Computed values

tetragonal Sr2MgWO6 | GGA-PBE | m_e*: 1.28 m_e
Bi2 O3 (space group Fd-3m, #227) | rev-vdW-DF2 | m_e*: 0.59 m_e
Al1 Bi1 Fe2 O6 (space group R3, #146), +1.5% uniaxial strain along [0001], other dimensions held | GGA-PBEsol | m_e*: 1.68 m_e
Mg1 O6 Sn5 (space group P4mm, #99), -0.8% biaxial strain in the (001) plane | r2SCAN+D3(BJ) | m_e*: 0.37 m_e
O9 Pb3 Sn2 Zr1 (space group Pmm2, #25), +1% biaxial strain in the (001) plane | r²SCAN | m_e*: 0.39 m_e
Al1 As8 B7 (space group Pmm2, #25) | optB88-vdW | m_e*: 0.34 m_e
As1 P1 Sn1 Zn1 (space group P3m1, #156) | rSCAN (remark: doubtful: the gap is so narrow that the bands may be inverted) | m_e*: 0.06 m_e
Ge3 N8 Si3 (space group C2, #5), on the lattice of Zr3Si3N8 | GLLB-SC | m_e*: 0.25 m_e
S6 Se1 Zn7 (space group Imm2, #44), -0.5% biaxial strain in the (001) plane | mBJ | m_e*: 0.26 m_e
As1 Ca1 I1 Sr1 (space group Pmm2, #25), +0.5% biaxial strain in the (001) plane | LAK | m_e*: 0.32 m_e
In5 N8 Y3 (space group Cmm2, #35), on the lattice of Y3Sc5N8 | PW91 | m_e*: 0.20 m_e
HfZrGe2O8 (space group I-4), -1% biaxial strain in the (001) plane | GGA-PBEsol | m_e*: 0.77 m_e
Ge1 O4 Si1 (space group P21, #4), +1% biaxial strain in the (001) plane | DFT-LDA | m_e*: 0.54 m_e
Zr3GeO8 (space group Pmmm) | r²SCAN | m_e*: 0.39 m_e
Bi1 O3 Sc1 (space group R3c, #161) | GGA-PBE (remark: doubtful) | m_e*: 0.73 m_e
WMoS6 (space group P21) | r²SCAN | m_e*: 0.73 m_e
Al1 Li1 O6 Ti2 (space group Pmm2, #25), at 6 GPa | GGA-PBE (remark: doubtful) | m_e*: 4.10 m_e
In2 N5 Sc2 Y1 (space group R3m, #160), +3% biaxial strain in the (0001) plane | mBJ | m_e*: 0.76 m_e
ScInAl2O6 (space group R3) | mBJ | m_e*: 0.52 m_e
cubic PbTiO3 (space group Pm-3m, #221) | revPBE (remark: doubtful) | m_e*: 0.72 m_e
Ca3 O9 Sn1 Ti2 (space group Cmmm, #65) | PBE+U | m_e*: 1.25 m_e
Pb2SnTiO6 (space group Pmm2), +4.5% shear strain between [100] and [001] | GGA-PBEsol | m_e*: 0.71 m_e
Si1 Sn1 (space group R3m, #160) | GGA-PBEsol (remark: doubtful: the gap is so narrow that the bands may be inverted) | m_e*: 0.12 m_e
KCoO2 (space group Cmme), +1% biaxial strain in the (110) plane | GGA-PBEsol (remark: doubtful) | m_e*: 2.90 m_e